Computed values

Within r2SCAN with a full core hole, an O atom (of a hydroxyl; neighbours Zn at 2.04 Å (which has 5 O), In at 2.23 Å (5 O), In at 2.36 Å (6 O); H at 0.992 Å; 0.99 Å from the defect) at interstitial H (charge +1; as a hydroxyl; nearest metals Zn at 2.4 Å, In at 2.6 Å, Zn at 2.7 Å, In at 2.7 Å and In at 2.8 Å) in amorphous In-Zn mixed oxide with a molar In-to-Zn ratio of 5:1 (remark: such values missed their lab check; a learned potential made the glass) is found to have a shift of the onset of the O K-edge absorption (relative to the same atom without the defect) of 2.15 eV and a shift of the centroid of the O K-edge absorption (relative to the same atom without the defect) of 0.78 eV. Within r2SCAN+rVV10, the reaction Si-N + HBr → Si-Br + H-N of one molecule with one Si-N bond in non-crystalline Si4O5N2 (one site chosen for a low TS energy: bond length 1.75 Å, Si under attack bound to 2 O and 2 N, departing N bound to 3 Si at 115° and 129° from the bond) (remark: a learned potential made the glass) is found to have a zero-point correction to the energy of the molecule beside the bond before it reacts (relative to the free gas and the empty glass) of 0.04 eV. Within HSE06 hybrid DFT, Fe substituting for Mg in rock-salt magnesium monoxide (charge -1, spin 3/2, about D2h symmetry, nucleus: Fe with 6 O at 2.22 to 2.23 Å, part of the defect and with the most spin) (remark: transition-metal guests' couplings missed their lab check; the orbital term is left out, and may be large) is found to have a principal ⁵⁷Fe hyperfine value (smallest in size) of -16.5 MHz, a principal ⁵⁷Fe hyperfine value (middle in size) of -19.9 MHz, a principal ⁵⁷Fe hyperfine value (largest in size) of -29.5 MHz and a core-polarization part of the isotropic ⁵⁷Fe hyperfine coupling of -30.6 MHz. An O atom (bonded to 3 In and 1 Zn; to 3 In without the defect; 3.91 Å from the defect) at an O vacancy holding one H (charge +1; as H on metal; the missing O was bonded to 2 In and 2 Zn; nearest metals Zn at 1.5 Å, In at 2.2 Å, In at 2.3 Å, Zn at 2.3 Å and Zn at 3.4 Å) in amorphous In-Ga-Zn oxide (In:Ga:Zn = 3:1:1) was studied in r2SCAN meta-GGA (remark: not checked against measurements; a learned potential made the glass; without the cell's charged background, about 0.2 eV higher per unit of positive charge; with the core hole its sign may differ), where its initial-state O 1s binding-energy shift (relative to its element's mean in the defect-free film) equals 0.13 eV and its initial-state O 1s binding-energy shift (relative to the same atom without the defect) equals 0.15 eV. Al(C2H5)3 adsorbate on gamma-TiAl(110) (Al termination) precovered with F at 17.5 nm⁻² (simulation cell of 1.37 nm² in the surface plane) was studied in RPBE//rev-vdW-DF2 (remark: the same calculation in rev-vdW-DF2 missed its lab check on clean surfaces; the surface itself rearranges; the layer has a lower arrangement that the search missed; the search may have missed a lower arrangement of the layer; may include a further rebuilding of the surface), where its adsorption energy (negative if bound) equals -0.11 eV. Within r2SCAN+rVV10, the reaction Si-H* + SiH3Me → Si-SiH2Me* + H2 (ligand exchange on a hydrogen-ended surface) on H-saturated Si(100)-2×1 (two H per dimer, one on each Si) (periodic cell with a 1.18 nm² cross section) (remark: its k-points omit Γ, so the gap may be too wide) is found to have a lowest unoccupied level of the slab (after the step, with any gaseous product gone, relative to vacuum) of -3.40 eV. Within r2SCAN-D4/SMD//B3LYP-D4, the aqueous cleavage of the Si-O bond of SiF-O at a corner of the cube Si8O12, whose other corners bear H (a cluster model of SiO2) by HF (extra explicit waters: 3, etchant: 1 M, mechanism: associative) (remark: this method missed its lab check) is found to have a Gibbs energy barrier at 25 °C (largest rise from the reactants or any minimum reached first) of 58.0 kJ/mol and a log10 of the Eyring rate per bond in s⁻¹ (25 °C, 1 mol/L of etchant) of 2.6. (La, Sb) co-doped anatase TiO2 (1 La_Ti + 1 Sb_Ti in 16 f.u.) (most favorable arrangement found, P1 symmetry, no external stress, a ≤ b in the ideal anatase frame) was studied in DFT (PBEsol) (remark: not checked against measurements; functionals give different space groups; includes local shifts around the defects), where its mean polar displacement of Ti along a equals 0.022 Å, its mean polar displacement of Ti along b equals 0.006 Å and its mean polar displacement of Ti along c equals 0.037 Å.